DFT results

Crystal	Case	Method	Remark	Result
H3PO4-assisted aqueous Si–N bond hydrolysis at Si(OH)2-NH in the cyclic silicon nitride cluster model Si(OH)2NH(SiH2NH)	with 3 extra explicit water molecules and 1 M etchant, via an associative route	r²SCAN-D4/SMD//B3LYP-D4	this method missed its lab check; ωB97M-V's Si-N barriers are far below those from measured etch rates	Gibbs energy barrier at 25 °C (largest rise from the reactants or any minimum reached first) 15.0 kJ/mol; log10 of the Eyring rate per bond in s⁻¹ (25 °C, 1 mol/L of etchant) 10.2
wet-etch step in which H3PO4 in water breaks the Y-O bond of the Y2O3 cluster model Y(OH)2(H2O)-OY(OH)2(H2O)	explicit solvation by 3 extra H2O, etchant conc. 1 M, alternate mechanism to the lowest found, via initial addition of the new ligand to the metal	r²SCAN-D4/SMD//B3LYP-D4	this method missed its lab check; rough, as a constrained structure stands in for a saddle; the metal has fewer neighbors than in many solids, so may react far more easily than its film; the metal may hold too few waters; ωB97M-V's barriers on metals are below measured ones; forms with a further bridge, which can be much lower, were left out	Gibbs energy barrier at 25 °C (largest rise from the reactants or any minimum reached first) 52.6 kJ/mol
aqueous-phase hydrolysis of the Si-O linkage by water in the Si(OH)F2-OSi(OH)3 cluster representing SiO2	pure water, 3 explicit water molecules added, via the associative pathway	r²SCAN-D4/SMD//B3LYP-D4	this method missed its lab check	Gibbs energy barrier at 25 °C (largest rise from the reactants or any minimum reached first) 43.2 kJ/mol; log10 of the Eyring rate per bond in s⁻¹ (25 °C, in pure water) 5.2
the aqueous cleavage of the Sn-O bond of Sn(CH3)(OH)2-OSn(OH)2CH3 (a cluster model of a tin-oxo resist) by HF with H3O⁺	3 further explicit waters, etchant at 1 mol/L, its parts already together, a path on which the metal first binds the new group	r²SCAN-D4/SMD//B3LYP-D4	this method missed its lab check; the metal has fewer neighbors than in many solids, so may react far more easily than its film; the metal may hold too few waters; ωB97M-V's barriers on metals are below measured ones; forms with a further bridge, which can be much lower, were left out	Gibbs energy barrier at 25 °C (largest rise from the reactants or any minimum reached first) 43.7 kJ/mol; log10 of the Eyring rate per bond in s⁻¹ (25 °C, 1 mol/L of preassociated etchant) 5.1
wet-etch step in which HCl in water breaks the In-Sb bond of the InSb cluster model In(OH)2(H2O)-SbH2	with 3 extra waters treated explicitly, 1 mol L⁻¹ preassembled etchant, metal first coordinates the incoming group	PBE0-D3(BJ)/SMD//B3LYP-D4	this method missed its lab check; the metal has fewer neighbors than in many solids, so may react far more easily than its film; the metal may hold too few waters; ωB97M-V's barriers on metals are below measured ones	Gibbs energy barrier at 25 °C (largest rise from the reactants or any minimum reached first) 128.3 kJ/mol; log10 of the Eyring rate per bond in s⁻¹ (25 °C, 1 mol/L of preassociated etchant) -9.7
HF2⁻-mediated Si–N bond breaking in the Si(NH2)2F-NHSiH3 cluster model of silicon nitride in water	1 M etchant, 4 more waters treated explicitly, associative channel, distinct from the lowest-lying path found	r²SCAN-D4/SMD//B3LYP-D4	this method missed its lab check; ωB97M-V's Si-N barriers are far below those from measured etch rates	Gibbs energy barrier at 25 °C (largest rise from the reactants or any minimum reached first) 47.3 kJ/mol
the aqueous cleavage of the Si-O bond of Si(CH3)(OH)2-OH (a cluster model of a low-k organosilicate) by HF	3 further explicit waters, etchant at 1 mol/L, associative path	LC-ωPBE-D3(BJ)/SMD//B3LYP-D4	this method missed its lab check	Gibbs energy barrier at 25 °C (largest rise from the reactants or any minimum reached first) 78.4 kJ/mol; log10 of the Eyring rate per bond in s⁻¹ (25 °C, 1 mol/L of etchant) -1.0
F⁻-induced Si–O bond scission in the SiO2 model cluster Si(OH)3-OSiF3 in water	with 3 extra explicit water molecules and 1 M etchant, via an associative route	r²SCAN-D4/SMD//B3LYP-D4	this method missed its lab check	Gibbs energy barrier at 25 °C (largest rise from the reactants or any minimum reached first) 23.0 kJ/mol; log10 of the Eyring rate per bond in s⁻¹ (25 °C, 1 mol/L of etchant) 8.8
Ge–Si oxidation reaction between HO2⁻ and the Ge(SiH3)2(OH)–SiH3 molecular cluster model of SiGe in aqueous solution	+3 explicit H₂O, c(etchant) = 1 mol/L, stepwise oxidation, alternative to the most favorable path found	PBE0-D3(BJ)/SMD//B3LYP-D4	this method missed its lab check; ωB97M-V's barriers for Ge and SiGe are far above those from measured etch rates	Gibbs energy barrier at 25 °C (largest rise from the reactants or any minimum reached first) 27.9 kJ/mol
aqueous cleavage of the Si-O bond of SiF3-OGe(OH)3 (a cluster model of SiGe's oxide) by water (helped by H3PO4)	with 3 extra explicit water molecules and 1 M etchant, via an associative route	ωB97M-V/C-PCM//B3LYP-D4	this method missed its lab check	Gibbs energy barrier at 25 °C (largest rise from the reactants or any minimum reached first) 49.6 kJ/mol; log10 of the Eyring rate per bond in s⁻¹ (25 °C, 1 mol/L of etchant) 4.1
aqueous cleavage of the Si-O bond of Si(C2H5)(OH)2-OSiH3 (a cluster model of a low-k film or a silane's monolayer) by water	pure water, 3 explicit water molecules added, via the associative pathway	ωB97M-V/C-PCM//B3LYP-D4	this method missed its lab check	Gibbs energy barrier at 25 °C (largest rise from the reactants or any minimum reached first) 116.7 kJ/mol; log10 of the Eyring rate per bond in s⁻¹ (25 °C, in pure water) -7.6
aqueous cleavage of the Ge-Ge bond of GeH2(GeH3)-GeH3 (a cluster model of germanium) by HO2⁻ (keeping its O-O bond)	1 M etchant, 3 more waters treated explicitly, associative channel, distinct from the lowest-lying path found	ωB97M-V/C-PCM//B3LYP-D4	this method missed its lab check; rough, as a constrained structure stands in for a saddle; ωB97M-V's barriers for Ge and SiGe are far above those from measured etch rates	Gibbs energy barrier at 25 °C (largest rise from the reactants or any minimum reached first) 99.4 kJ/mol